Q: What does r2SCAN+U+rVV10 give for K2LiMoCl6 (R-3m)?
A: The average Bader charge of K is 0.90 e, the average Bader charge of Li is 0.91 e, the average Bader charge of Mo is 1.73 e and the average Bader charge of Cl is -0.74 e.

Q: What does DFT (r2SCAN) give for Ti₄C (R3̄m)?
A: The average Bader charge of Ti is 0.51 e and the average Bader charge of C is -2.05 e.

Q: What does DFT (r2SCAN) give for Al₆Pd₄Ca (P6̄m2)?
A: The average Bader charge of Ca is 1.42 e, the average Bader charge of Pd is -2.68 e and the average Bader charge of Al is 1.55 e.

Q: What does r2SCAN+rVV10 give for HgSr₂Br₆ (P2₁/c)?
A: The average Bader charge of Sr is 1.61 e, the average Bader charge of Hg is 0.73 e and the average Bader charge of Br is -0.66 e.

Task: estimate the DFT (r2SCAN) result for Ni₂SbTe (Pbcm).
Answer: average Bader charge of Ni -0.06 e, average Bader charge of Sb 0.20 e and average Bader charge of Te -0.09 e

Q: What does DFT (r2SCAN) give for Na₂SnGe₂O₈H₂ (P1̄)?
A: The average Bader charge of Na is 0.89 e, the average Bader charge of Sn is 2.63 e, the average Bader charge of Ge is 2.48 e, the average Bader charge of O is -1.32 e and the average Bader charge of H is 0.58 e.

Q: What does r2SCAN+rVV10 give for C₁₁H₁₄N₂O₄ (P2₁)?
A: The average Bader charge of C is 0.29 e, the average Bader charge of H is 0.08 e, the average Bader charge of O is -0.86 e and the average Bader charge of N is -0.50 e.

Q: What does DFT (r2SCAN) give for Sr2RhAu (Amm2)?
A: The average Bader charge of Sr is 1.30 e, the average Bader charge of Rh is -1.34 e and the average Bader charge of Au is -1.27 e.